Compound & Space group & System & Functional & Result \\
\hline
C5 Mo1 Ta5 & P1, triclinic & - & r2SCAN+rVV10 & density of states within about 0.4 eV of the Fermi energy 0.328 states/eV per atom; ΔH_mix relative to Mo6C5 (C2/m) and Ta6C5 (C2/m) -9.816 meV per atom \\
B3 Ni5 & Fmmm, orthorhombic & Au substitutional on Ni (AuNi) (4-fold site), 1 in 20 & r²SCAN & density of states within about 0.4 eV of the Fermi energy 0.487 states/eV per atom \\